Relaxed structures from a DFT study of Re on Hf's site in HfZrO4 (P21)

They can include metastable forms and reference structures, such as a clean host or a free molecule. Learned potentials proposed many of the starting structures, and made any amorphous part.

A periodic cell (Hf15O64ReZr16, charge -4, net moment 1 μB), relaxed in HSE06 with forces of up to 0.35 eV/Å left:
96
Lattice="-0.0046 0 10.5321 10.0993 0 5.2652 -0.0023 10.1551 5.266" pbc="T T T"
O 2.132 0.439 1.973
Zr 1.242 2.433 2.207
O 2.937 3.102 3.305
O 0.22 1.32 3.871
O 5.263 1.267 3.873
O 0.204 6.415 3.878
O 0.122 3.928 4.123
O 2.92 5.624 4.504
O 2.906 0.682 4.585
O 7.901 0.764 4.555
Hf 3.877 2.53 5.075
Hf 6.245 0.004 5.445
Hf 1.16 0.069 5.418
Hf 1.195 5.131 5.448
O 2.168 3.219 5.933
O 2.139 7.777 5.922
O 7.257 3.273 5.989
O 4.849 1.271 6.479
O 4.852 6.311 6.452
O 9.636 1.28 6.625
O 4.863 3.794 6.686
O 2.158 0.731 7.214
O 7.137 0.665 7.237
O 7.213 5.799 7.195
O 2.101 5.578 7.289
Zr 6.235 2.544 7.742
Zr 1.189 2.611 7.721
Zr 6.215 7.614 7.718
Zr 1.173 7.663 7.656
Zr 3.873 5.071 8.092
Zr 8.942 5.121 8.103
Zr 3.881 10.134 8.076
O 2.906 3.223 8.626
O 7.923 3.281 8.601
O 2.893 8.303 8.585
O 7.865 8.361 8.606
O 0.127 1.349 9.023
O 5.256 1.285 9.144
O 0.159 6.436 9.129
O 5.225 6.366 9.098
O 5.231 3.833 9.326
O 0.255 3.92 9.318
O 0.165 8.948 9.331
O 5.228 8.893 9.316
O 2.983 0.625 9.795
O 7.907 0.734 9.836
O 7.908 5.847 9.819
O 2.837 5.893 9.8
Hf 8.974 2.571 10.341
Hf 3.713 2.461 10.399
Hf 3.846 7.635 10.357
Hf 8.989 7.706 10.375
Hf 6.191 0.018 10.687
Re 1.264 0.956 10.738
Hf 6.244 5.053 10.692
Hf 1.168 5.217 10.752
O 7.295 3.269 11.236
O 7.22 8.35 11.218
O 2.158 8.412 11.218
O 2.523 3.813 11.475
O 9.906 1.321 11.738
O 4.854 6.319 11.677
O 9.875 6.333 11.747
O 4.816 1.265 11.773
O 4.849 8.864 11.923
O 5.025 3.797 11.997
O 9.917 3.831 11.962
O 9.807 8.804 12.005
O 7.188 0.711 12.444
O 7.232 5.802 12.457
O 2.144 6.017 12.489
Zr 6.279 2.542 13.033
Zr 6.204 7.592 12.981
Zr 1.13 7.77 13.037
Zr 3.729 4.94 13.181
Zr 8.909 0.012 13.343
Zr 8.944 5.126 13.335
Zr 3.881 10.153 13.325
Zr 8.924 10.151 13.345
O 7.957 3.303 13.886
O 2.897 8.328 13.852
O 7.878 8.306 13.89
O 5.211 6.313 14.324
O 0.105 8.929 14.495
O 5.248 3.787 14.604
O 5.254 8.885 14.559
O 7.909 5.82 15.108
Hf 9.036 2.573 15.635
Hf 3.861 7.524 15.551
Hf 8.903 7.668 15.613
Hf 6.227 5.044 15.952
O 7.204 8.356 16.497
O 9.866 6.444 17.048
O 9.948 3.909 17.18
O 4.824 8.863 17.175
O 9.864 8.964 17.152

A periodic cell (Hf15O64ReZr16, charge -5), relaxed in HSE06:
96
Lattice="-0.0046 0 10.5321 10.0993 0 5.2652 -0.0023 10.1551 5.266" pbc="T T T"
O 2.107 0.375 1.971
Zr 1.244 2.41 2.168
O 2.94 3.09 3.299
O 0.218 1.323 3.874
O 5.253 1.275 3.876
O 0.207 6.419 3.876
O 0.117 3.94 4.156
O 2.927 5.611 4.517
O 2.903 0.679 4.593
O 7.876 0.756 4.554
Hf 3.865 2.541 5.086
Hf 6.233 0.012 5.447
Hf 1.156 0.073 5.42
Hf 1.21 5.112 5.481
O 2.139 7.781 5.908
O 2.168 3.209 5.956
O 7.253 3.281 6
O 4.867 6.327 6.445
O 4.842 1.279 6.484
O 9.627 1.304 6.626
O 4.868 3.811 6.669
O 2.15 0.698 7.242
O 7.13 0.662 7.243
O 7.218 5.807 7.199
O 2.122 5.602 7.3
Zr 1.18 7.687 7.643
Zr 6.213 7.626 7.71
Zr 1.222 2.556 7.822
Zr 6.229 2.568 7.757
Zr 8.923 0.014 8.079
Zr 3.9 5.082 8.09
Zr 8.945 5.116 8.11
Zr 3.859 10.147 8.063
O 2.991 3.24 8.582
O 7.951 3.266 8.594
O 2.905 8.292 8.581
O 7.869 8.351 8.601
O 0.036 1.358 8.989
O 5.236 1.294 9.141
O 0.171 6.449 9.125
O 5.227 6.391 9.099
O 0.245 3.935 9.339
O 5.317 3.87 9.276
O 5.231 8.905 9.307
O 0.164 8.957 9.328
O 3.009 0.471 9.807
O 7.895 0.737 9.838
O 7.914 5.847 9.825
O 2.85 5.885 9.812
Hf 3.552 2.37 10.372
Hf 8.986 2.574 10.358
Hf 3.85 7.638 10.353
Hf 8.994 7.707 10.374
Hf 6.161 0.045 10.683
Re 1.247 0.974 10.683
Hf 6.246 5.049 10.693
Hf 1.167 5.223 10.757
O 7.305 3.273 11.242
O 2.152 8.404 11.209
O 7.22 8.35 11.21
O 2.516 3.807 11.473
O 9.904 1.306 11.73
O 4.86 6.33 11.674
O 9.889 6.336 11.748
O 4.792 1.289 11.778
O 4.852 8.862 11.911
O 5.053 3.842 12.024
O 9.934 3.819 12.004
O 9.799 8.815 11.998
O 7.168 0.718 12.441
O 7.252 5.817 12.46
O 2.138 6.008 12.494
Zr 6.262 2.557 13.038
Zr 6.216 7.587 12.973
Zr 1.131 7.768 13.038
Zr 3.726 4.934 13.187
Zr 8.883 0.004 13.323
Zr 8.962 5.121 13.334
Zr 3.897 10.138 13.329
O 2.922 8.276 13.82
O 7.931 3.325 13.897
O 7.888 8.31 13.884
O 5.214 6.312 14.32
O 0.106 8.939 14.491
O 5.276 8.878 14.547
O 5.238 3.792 14.612
O 7.915 5.832 15.113
Hf 3.86 7.533 15.542
Hf 9.028 2.559 15.636
Hf 8.901 7.673 15.608
Hf 6.234 5.044 15.95
O 7.208 8.375 16.498
O 9.869 6.45 17.047
O 9.863 8.96 17.148
O 9.953 3.916 17.196
O 4.823 8.874 17.166

A periodic cell (Hf15O64ReZr16, charge +3), relaxed in DD-RSH-CAM with forces of up to 0.17 eV/Å left:
96
Lattice="-0.0046 0 10.5321 10.0993 0 5.2652 -0.0023 10.1551 5.266" pbc="T T T"
O 2.048 0.591 1.869
Zr 1.207 2.542 2.515
O 2.856 3.287 3.356
O 0.093 1.271 3.782
O 5.204 1.264 3.825
O 0.16 6.415 3.823
O 0.19 3.827 4.062
O 2.784 0.791 4.486
Hf 3.873 2.527 5.101
Hf 1.183 5.092 5.433
O 2.13 8.57 5.913
O 2.234 3.345 6.016
O 7.256 3.3 6.004
O 10.049 1.167 6.279
O 4.902 1.245 6.425
O 4.902 6.343 6.442
O 4.893 3.791 6.708
O 2.238 5.932 7.117
O 2.232 0.773 7.193
O 7.284 0.776 7.154
O 7.287 5.865 7.151
Zr 1.199 2.55 7.714
Zr 6.235 2.526 7.745
Zr 6.258 7.609 7.727
Zr 1.163 7.611 7.802
Zr 3.864 5.081 8.028
Zr 8.93 5.068 8.045
Zr 3.873 10.124 8.08
O 7.888 3.32 8.634
O 2.851 8.36 8.604
O 7.957 8.385 8.649
O 2.836 3.282 8.666
O 0.225 1.208 9.135
O 5.03 1.264 9.093
O 0.169 6.332 9.091
O 5.218 6.343 9.072
O 0.158 3.784 9.315
O 5.237 3.82 9.333
O 5.221 8.893 9.317
O 0.135 8.868 9.435
O 7.802 0.798 9.802
O 2.841 5.818 9.779
O 7.902 5.846 9.796
O 2.529 0.637 9.944
Hf 8.905 2.545 10.349
Hf 3.888 7.573 10.333
Hf 3.923 2.63 10.389
Hf 8.878 7.57 10.398
Hf 1.201 5.003 10.667
Hf 6.253 5.07 10.688
Hf 1.183 10.123 10.732
Hf 6.255 10.153 10.674
O 2.211 3.242 11.278
O 7.25 3.298 11.268
O 2.267 8.395 11.253
O 7.283 8.399 11.286
O 4.788 1.252 11.719
O 9.92 1.26 11.722
O 4.894 6.342 11.716
O 9.938 6.378 11.737
O 4.874 3.803 11.94
O 9.939 3.821 11.945
O 4.918 8.872 11.938
O 9.998 8.954 12.034
O 7.206 0.749 12.443
O 2.223 5.787 12.39
O 7.256 5.837 12.424
Zr 6.226 2.535 13.006
Zr 1.276 7.517 12.959
Zr 6.245 7.587 13.003
Zr 3.896 10.077 13.209
Zr 8.871 0.007 13.305
Zr 3.884 5.073 13.332
Zr 8.917 5.074 13.313
Zr 8.835 10.098 13.415
O 7.898 3.281 13.888
O 7.904 8.339 13.924
O 2.871 8.356 13.874
O 5.2 6.359 14.373
O 5.212 3.811 14.599
O 5.214 8.885 14.593
O 0.212 9.017 14.87
O 7.897 0.786 15.046
O 2.812 5.878 15.03
O 7.889 5.82 15.061
Hf 8.874 2.555 15.587
Hf 3.883 7.596 15.609
Hf 8.903 7.552 15.684
Hf 6.235 5.058 15.972
Hf 6.182 10.138 15.978
Re 1.127 10.152 16.002
O 7.274 8.416 16.549
O 9.965 6.281 16.966
O 9.923 3.713 17.234
O 4.853 8.863 17.216
O 10.004 8.852 17.358

A periodic cell (Hf15O64ReZr16, charge +2, net moment 1 μB), relaxed in DD-RSH-CAM with forces of up to 0.22 eV/Å left:
96
Lattice="-0.0046 0 10.5321 10.0993 0 5.2652 -0.0023 10.1551 5.266" pbc="T T T"
O 2.073 0.609 1.847
Zr 1.185 2.543 2.498
O 2.853 3.279 3.351
O 0.115 1.268 3.807
O 5.21 1.261 3.826
O 0.157 6.381 3.825
O 0.178 3.815 4.073
O 2.796 0.778 4.482
O 7.904 0.77 4.531
O 2.822 5.861 4.516
Hf 3.867 2.524 5.095
Hf 1.179 5.08 5.436
O 2.137 8.529 5.911
O 2.229 3.332 6.012
O 7.26 3.296 6.005
O 10.034 1.211 6.363
O 4.892 1.254 6.431
O 4.896 6.342 6.442
O 4.892 3.797 6.711
O 2.226 5.915 7.131
O 2.224 0.769 7.162
O 7.267 0.77 7.163
O 7.267 5.848 7.162
Zr 1.199 2.54 7.732
Zr 6.229 2.528 7.745
Zr 6.257 7.604 7.73
Zr 1.159 7.615 7.774
Zr 3.861 5.08 8.039
Zr 8.915 5.074 8.06
Zr 3.881 10.123 8.076
O 7.886 3.309 8.639
O 2.848 8.358 8.598
O 7.95 8.379 8.634
O 2.843 3.287 8.653
O 5.071 1.264 9.094
O 0.164 6.337 9.088
O 5.211 6.344 9.075
O 0.228 1.218 9.159
O 0.158 3.79 9.335
O 5.226 3.817 9.344
O 5.212 8.889 9.327
O 0.147 8.876 9.387
O 2.595 0.677 9.848
O 7.829 0.785 9.801
O 2.835 5.825 9.789
O 7.896 5.854 9.803
Hf 3.871 7.581 10.346
Hf 8.906 2.536 10.362
Hf 3.9 2.599 10.384
Hf 8.914 7.609 10.379
Re 1.176 0.003 10.739
Hf 1.191 5.032 10.688
Hf 6.25 5.073 10.694
Hf 1.177 10.132 10.716
Hf 6.245 10.148 10.686
O 2.208 3.266 11.277
O 7.254 3.298 11.271
O 2.241 8.393 11.251
O 7.272 8.388 11.271
O 4.808 1.248 11.722
O 9.922 1.266 11.736
O 4.888 6.344 11.712
O 9.933 6.372 11.73
O 4.874 3.797 11.949
O 9.943 3.817 11.964
O 4.907 8.88 11.955
O 9.965 8.939 11.973
O 7.222 0.743 12.449
O 2.207 5.808 12.415
O 7.245 5.825 12.439
Zr 6.234 2.53 13.008
Zr 1.234 7.564 12.992
Zr 6.242 7.594 13.003
Zr 3.872 10.097 13.249
Zr 8.906 0.001 13.333
Zr 3.868 5.072 13.326
Zr 8.909 5.068 13.324
Zr 8.866 10.12 13.372
O 7.902 3.273 13.898
O 2.889 8.337 13.86
O 7.909 8.353 13.901
O 5.197 6.354 14.367
O 5.209 3.807 14.605
O 5.217 8.884 14.606
O 0.241 8.957 14.752
O 7.886 5.829 15.067
Hf 8.898 2.534 15.618
Hf 3.876 7.599 15.613
Hf 8.91 7.573 15.661
Hf 6.233 5.057 15.969
Hf 6.204 10.135 15.981
O 7.266 8.394 16.534
O 9.947 6.309 16.975
O 9.922 3.751 17.245
O 4.867 8.862 17.227
O 9.975 8.865 17.304

A periodic cell (Hf15O64ReZr16, charge +1, net moment 2 μB), relaxed in DD-RSH-CAM with forces of up to 0.15 eV/Å left:
96
Lattice="-0.0046 0 10.5321 10.0993 0 5.2652 -0.0023 10.1551 5.266" pbc="T T T"
O 2.165 0.727 1.837
Zr 1.2 2.531 2.473
O 2.849 3.289 3.361
O 0.136 1.27 3.816
O 5.204 1.261 3.825
O 0.154 6.367 3.822
O 0.168 3.814 4.082
O 2.809 0.772 4.498
O 7.896 0.761 4.537
O 2.828 5.854 4.536
Hf 3.866 2.525 5.099
Hf 1.178 5.074 5.435
O 2.22 3.319 6.011
O 7.259 3.293 6.002
O 2.186 8.534 5.954
O 9.998 1.204 6.4
O 4.881 1.262 6.444
O 4.89 6.346 6.447
O 4.888 3.803 6.713
O 2.218 5.896 7.146
O 2.202 0.758 7.158
O 7.258 0.763 7.168
O 7.254 5.832 7.171
Zr 1.189 2.531 7.743
Zr 6.222 2.527 7.746
Zr 6.248 7.605 7.733
Zr 1.169 7.616 7.757
Zr 3.86 5.073 8.056
Zr 8.911 5.067 8.064
Zr 3.861 10.14 8.052
O 2.839 3.283 8.641
O 7.886 3.295 8.637
O 2.847 8.364 8.602
O 7.94 8.369 8.622
O 5.131 1.253 9.095
O 0.16 6.345 9.084
O 5.208 6.338 9.084
O 0.218 1.236 9.17
O 0.158 3.801 9.344
O 5.214 8.885 9.334
O 5.203 3.796 9.355
O 0.159 8.881 9.351
O 2.716 0.685 9.834
O 7.862 0.768 9.8
O 2.828 5.839 9.793
O 7.888 5.844 9.807
Hf 3.853 2.525 10.381
Hf 8.911 2.533 10.364
Hf 3.868 7.597 10.355
Hf 8.919 7.611 10.359
Hf 1.185 5.052 10.697
Hf 6.231 5.057 10.697
Hf 1.173 10.142 10.704
Hf 6.23 10.146 10.695
O 2.219 8.387 11.248
O 2.209 3.303 11.27
O 7.259 3.296 11.269
O 7.267 8.381 11.26
O 4.862 1.256 11.722
O 9.922 1.27 11.739
O 4.881 6.343 11.711
O 9.933 6.369 11.722
O 9.967 8.929 11.93
O 4.877 3.795 11.968
O 9.943 3.816 11.972
O 4.893 8.883 11.964
O 7.241 0.738 12.445
O 2.197 5.82 12.429
O 7.238 5.821 12.44
Zr 6.233 2.525 13.006
Zr 1.206 7.594 12.995
Zr 6.233 7.603 12.998
Zr 8.92 0.001 13.342
Zr 3.861 5.072 13.326
Zr 8.903 5.068 13.325
Zr 3.838 10.114 13.31
Zr 8.885 10.137 13.349
O 7.907 3.271 13.898
O 2.88 8.325 13.868
O 7.913 8.358 13.883
O 5.199 6.35 14.364
O 5.21 3.806 14.613
O 5.221 8.876 14.613
O 0.232 8.936 14.661
O 7.886 5.83 15.07
Hf 8.908 2.525 15.627
Hf 3.875 7.606 15.618
Hf 8.913 7.589 15.642
Hf 6.23 5.059 15.97
Re 1.152 10.124 16.01
Hf 6.22 10.135 15.976
O 7.259 8.373 16.524
O 9.934 6.325 16.977
O 9.922 3.762 17.243
O 4.879 8.87 17.233
O 9.946 8.875 17.255

A periodic cell (Hf15O64ReZr16, net moment 3 μB), relaxed in DD-RSH-CAM with forces of up to 0.15 eV/Å left:
96
Lattice="-0.0046 0 10.5321 10.0993 0 5.2652 -0.0023 10.1551 5.266" pbc="T T T"
O 2.192 0.698 1.915
Zr 1.168 2.541 2.435
O 2.845 3.263 3.331
O 0.133 1.28 3.762
O 5.21 1.272 3.825
O 0.164 6.386 3.833
O 0.167 3.829 4.061
O 2.839 0.76 4.524
O 7.849 0.767 4.527
O 2.848 5.813 4.537
Hf 3.854 2.53 5.094
Hf 6.223 0.005 5.438
Hf 1.177 5.078 5.431
O 2.2 3.311 5.964
O 7.249 3.286 5.984
O 2.229 8.295 5.965
O 4.869 1.273 6.45
O 9.99 1.26 6.351
O 4.899 6.332 6.443
O 4.883 3.804 6.708
O 2.181 0.752 7.17
O 7.247 0.767 7.167
O 2.19 5.807 7.182
O 7.252 5.832 7.164
Zr 1.157 2.544 7.713
Zr 6.221 2.533 7.733
Zr 6.251 7.6 7.736
Zr 1.203 7.569 7.783
Zr 8.891 0 8.057
Zr 3.863 5.053 8.066
Zr 8.914 5.088 8.059
Zr 3.899 10.141 8.072
O 2.838 3.272 8.622
O 7.884 3.312 8.614
O 2.859 8.364 8.62
O 7.929 8.352 8.626
O 5.149 1.256 9.094
O 5.21 6.338 9.086
O 0.152 6.361 9.106
O 5.196 3.796 9.35
O 0.157 3.852 9.339
O 5.227 8.884 9.343
O 0.161 8.894 9.357
O 7.857 0.779 9.778
O 2.822 5.852 9.799
O 7.893 5.852 9.803
O 2.741 0.711 9.857
Hf 8.909 2.545 10.339
Hf 3.822 2.505 10.361
Hf 3.87 7.603 10.367
Hf 8.928 7.634 10.359
Hf 1.167 5.077 10.702
Hf 6.232 5.062 10.689
Hf 1.186 10.145 10.684
O 7.252 3.301 11.247
O 2.203 3.32 11.258
O 2.215 8.379 11.255
O 7.279 8.403 11.27
O 9.938 1.269 11.616
O 4.856 1.26 11.722
O 4.879 6.345 11.705
O 9.931 6.367 11.726
O 4.88 3.803 11.964
O 9.912 3.82 11.95
O 4.882 8.886 11.973
O 9.989 8.894 11.99
O 7.234 0.776 12.418
O 2.184 5.836 12.442
O 7.239 5.84 12.425
Zr 6.228 2.548 12.997
Zr 1.197 7.632 13.014
Zr 6.236 7.615 12.993
Zr 8.9 0.019 13.304
Zr 3.847 5.06 13.314
Zr 8.899 5.085 13.323
Zr 3.811 10.133 13.339
O 7.852 3.352 13.894
O 2.881 8.331 13.88
O 7.91 8.375 13.886
O 10.071 1.412 14.164
O 5.207 6.338 14.34
O 5.188 3.809 14.611
O 5.235 8.876 14.608
O 0.201 8.982 14.685
O 7.877 5.867 15.07
Hf 8.922 2.515 15.584
Hf 3.914 7.571 15.606
Hf 8.911 7.617 15.64
Hf 6.244 5.041 15.956
Hf 6.216 10.153 15.964
Re 1.245 9.981 16.171
O 7.268 8.403 16.534
O 9.923 6.357 16.992
O 9.918 3.808 17.228
O 4.888 8.872 17.233
O 9.949 8.891 17.255

A periodic cell (Hf15O64ReZr16, charge -1, net moment 2 μB), relaxed in DD-RSH-CAM:
96
Lattice="-0.0046 0 10.5321 10.0993 0 5.2652 -0.0023 10.1551 5.266" pbc="T T T"
O 2.275 0.808 1.932
Zr 1.187 2.546 2.438
O 2.857 3.263 3.348
O 0.158 1.286 3.778
O 5.222 1.267 3.839
O 0.16 6.368 3.834
O 0.172 3.827 4.07
O 7.855 0.752 4.549
O 2.868 5.774 4.54
O 2.861 0.749 4.56
Hf 3.866 2.529 5.106
Hf 1.189 5.075 5.444
O 2.191 8.143 5.907
O 2.204 3.294 5.974
O 7.253 3.273 5.991
O 9.992 1.241 6.399
O 4.904 6.319 6.442
O 4.872 1.272 6.464
O 4.888 3.796 6.719
O 2.171 0.731 7.194
O 7.241 0.742 7.177
O 2.186 5.776 7.202
O 7.249 5.814 7.172
Zr 1.157 2.535 7.721
Zr 6.221 2.518 7.747
Zr 1.192 7.636 7.706
Zr 6.239 7.591 7.734
Zr 8.914 0.004 8.055
Zr 3.85 5.036 8.08
Zr 8.915 5.076 8.065
Zr 3.902 10.151 8.075
O 2.847 3.239 8.63
O 7.896 3.286 8.614
O 7.913 8.334 8.623
O 2.858 8.382 8.617
O 5.176 1.243 9.103
O 5.204 6.329 9.086
O 0.156 6.387 9.1
O 0.168 3.858 9.346
O 0.154 8.918 9.337
O 5.227 8.876 9.341
O 5.194 3.776 9.367
O 7.876 0.768 9.787
O 2.831 5.842 9.812
O 7.884 5.815 9.802
O 2.804 0.665 9.905
Hf 8.923 2.539 10.346
Hf 3.803 2.454 10.385
Hf 3.862 7.604 10.364
Hf 8.915 7.62 10.353
Hf 6.223 5.046 10.698
Hf 1.166 5.097 10.704
Hf 1.193 10.142 10.685
Hf 6.213 10.146 10.715
O 2.196 8.36 11.248
O 7.219 8.356 11.243
O 2.213 3.349 11.259
O 7.263 3.29 11.255
O 9.949 1.263 11.623
O 4.911 1.259 11.73
O 4.87 6.335 11.705
O 9.927 6.335 11.719
O 9.821 8.821 11.943
O 4.896 3.791 11.988
O 9.916 3.806 11.958
O 4.86 8.886 11.975
O 7.257 0.756 12.432
O 7.241 5.828 12.433
O 2.175 5.833 12.456
Zr 6.248 2.536 13.007
Zr 1.181 7.635 13.034
Zr 6.231 7.614 12.986
Zr 3.846 5.051 13.313
Zr 8.917 5.094 13.328
Zr 3.801 10.129 13.381
O 7.867 3.349 13.91
O 2.891 8.306 13.866
O 7.894 8.37 13.891
O 10.054 1.426 14.166
O 5.213 6.325 14.337
O 5.203 3.799 14.622
O 5.24 8.866 14.608
O 0.182 8.949 14.682
O 7.887 5.86 15.077
Hf 8.936 2.502 15.6
Hf 3.921 7.551 15.6
Hf 8.918 7.621 15.625
Hf 6.254 5.03 15.961
Hf 6.233 10.142 15.964
Re 1.238 9.906 16.296
O 7.259 8.381 16.533
O 9.914 6.359 16.996
O 9.917 3.804 17.223
O 4.87 8.864 17.227
O 9.942 8.889 17.247
Zr 8.914 10.152 18.593

A periodic cell (Hf15O64ReZr16, charge -2, net moment 1 μB), relaxed in DD-RSH-CAM:
96
Lattice="-0.0046 0 10.5321 10.0993 0 5.2652 -0.0023 10.1551 5.266" pbc="T T T"
O 2.308 1.002 1.921
Zr 1.153 2.608 2.44
O 2.845 3.29 3.358
O 0.169 1.308 3.799
O 5.19 1.254 3.805
O 0.165 6.37 3.845
O 0.157 3.848 4.078
O 2.844 0.715 4.538
O 7.85 0.759 4.545
O 2.891 5.739 4.544
Hf 3.855 2.505 5.076
Hf 1.198 5.087 5.455
O 2.125 7.952 5.852
Re 1.347 9.88 5.871
O 2.19 3.263 5.959
O 7.254 3.272 5.985
O 4.87 1.264 6.444
O 9.978 1.274 6.459
O 4.889 6.308 6.453
O 4.888 3.787 6.722
O 2.17 0.729 7.196
O 7.244 0.742 7.168
O 2.164 5.702 7.229
O 7.235 5.814 7.178
Zr 1.16 2.544 7.722
Zr 6.229 2.511 7.738
Zr 1.198 7.639 7.679
Zr 6.228 7.6 7.74
Zr 8.945 0.025 8.038
Zr 3.787 10.103 7.992
Zr 3.858 5.028 8.09
Zr 8.903 5.1 8.077
O 2.854 3.22 8.629
O 7.894 3.295 8.614
O 2.893 8.311 8.605
O 7.916 8.336 8.623
O 5.196 1.251 9.085
O 5.214 6.324 9.094
O 0.147 6.396 9.116
O 0.17 3.864 9.35
O 0.153 8.935 9.341
O 5.231 8.866 9.328
O 5.187 3.776 9.381
O 7.885 0.775 9.781
O 2.84 5.838 9.822
O 7.883 5.824 9.81
O 2.851 0.66 9.903
Hf 3.791 2.452 10.401
Hf 8.924 2.545 10.353
Hf 3.87 7.604 10.367
Hf 8.947 7.643 10.354
Hf 6.227 5.041 10.704
Hf 1.159 5.13 10.704
Hf 6.2 10.139 10.691
Hf 1.18 10.152 10.693
O 2.193 8.363 11.242
O 7.228 8.358 11.238
O 7.263 3.288 11.253
O 2.209 3.402 11.251
O 9.942 1.272 11.642
O 4.926 1.242 11.7
O 4.872 6.329 11.708
O 9.904 6.328 11.732
O 9.831 8.834 11.94
O 4.896 3.775 12.001
O 9.915 3.808 11.963
O 4.866 8.883 11.965
O 7.267 0.744 12.429
O 7.234 5.821 12.444
O 2.168 5.847 12.469
Zr 6.241 2.507 13.018
Zr 6.241 7.62 12.984
Zr 1.173 7.658 13.047
Zr 8.932 0 13.344
Zr 3.842 5.049 13.314
Zr 8.915 5.092 13.338
Zr 3.812 10.139 13.385
O 7.867 3.339 13.906
O 2.908 8.305 13.857
O 7.898 8.375 13.885
O 10.071 1.429 14.185
O 5.217 6.326 14.343
O 5.203 3.789 14.626
O 5.249 8.872 14.595
O 0.208 8.934 14.657
O 7.88 5.861 15.085
Hf 8.949 2.495 15.615
Hf 3.911 7.545 15.594
Hf 8.917 7.633 15.619
Hf 6.243 5.027 15.964
Hf 6.242 10.142 15.95
O 7.255 8.376 16.532
O 9.904 6.388 17.012
O 9.898 3.847 17.212
O 4.86 8.841 17.2
O 9.937 8.905 17.242

A periodic cell (Hf15O64ReZr16, charge -3), relaxed in DD-RSH-CAM with forces of up to 0.36 eV/Å left:
96
Lattice="-0.0046 0 10.5321 10.0993 0 5.2652 -0.0023 10.1551 5.266" pbc="T T T"
O 2.387 1.152 1.853
Zr 1.148 2.654 2.44
O 2.835 3.319 3.373
O 0.22 1.343 3.818
O 5.186 1.263 3.815
O 0.166 6.374 3.851
O 0.15 3.872 4.084
O 2.84 0.694 4.521
O 7.848 0.77 4.541
O 2.901 5.743 4.555
Hf 3.861 2.496 5.066
Hf 1.179 0.006 5.434
Hf 1.214 5.089 5.468
O 2.132 7.917 5.85
O 2.188 3.245 5.958
O 7.259 3.285 5.983
Re 1.365 9.857 6.058
O 4.867 1.265 6.448
O 9.969 1.331 6.455
O 4.882 6.311 6.467
O 4.893 3.782 6.741
O 2.169 0.729 7.201
O 7.263 0.748 7.157
O 2.167 5.662 7.245
O 7.228 5.826 7.188
Zr 6.247 2.493 7.74
Zr 1.163 2.551 7.729
Zr 1.208 7.656 7.67
Zr 6.206 7.613 7.751
Zr 9.045 0.037 8.013
Zr 3.696 10.045 7.968
Zr 3.861 5.017 8.115
Zr 8.895 5.119 8.082
O 2.858 3.199 8.642
O 7.898 3.307 8.613
O 2.915 8.232 8.629
O 7.894 8.341 8.624
O 5.216 1.252 9.083
O 5.225 6.318 9.113
O 0.138 6.408 9.13
O 5.223 8.868 9.329
O 5.175 3.772 9.41
O 0.171 3.881 9.354
O 0.133 8.944 9.375
O 7.909 0.79 9.778
O 2.853 5.825 9.846
O 7.88 5.814 9.819
O 2.889 0.649 9.903
Hf 8.933 7.635 10.348
Hf 3.762 2.426 10.439
Hf 8.927 2.552 10.356
Hf 3.875 7.605 10.387
Hf 6.268 0.001 10.676
Hf 6.22 5.032 10.719
Hf 1.152 5.164 10.708
Hf 6.199 10.145 10.693
O 7.211 8.349 11.23
O 2.188 8.366 11.249
O 7.269 3.29 11.257
O 2.204 3.454 11.254
O 4.965 1.251 11.687
O 9.944 1.284 11.651
O 4.87 6.324 11.726
O 9.913 6.327 11.732
O 9.772 8.817 11.937
O 4.906 3.779 12.037
O 9.918 3.814 11.968
O 4.865 8.886 11.969
O 7.282 0.743 12.431
O 7.241 5.831 12.452
O 2.161 5.866 12.485
Zr 6.234 2.492 13.032
Zr 6.251 7.635 12.992
Zr 1.167 7.678 13.064
Zr 3.843 5.063 13.324
Zr 8.92 5.105 13.341
Zr 8.939 0.004 13.361
Zr 3.811 10.147 13.403
O 7.867 3.35 13.898
O 2.913 8.305 13.86
O 7.895 8.375 13.892
O 10.077 1.436 14.192
O 5.225 6.337 14.356
O 5.197 3.801 14.647
O 0.166 8.922 14.648
O 5.255 8.885 14.595
O 7.878 5.858 15.096
Hf 8.947 2.514 15.607
Hf 3.918 7.563 15.603
Hf 8.904 7.642 15.622
Hf 6.235 5.035 15.98
O 7.249 8.379 16.539
O 9.897 6.414 17.029
O 9.892 3.886 17.212
O 4.857 8.841 17.194
O 9.936 8.922 17.252
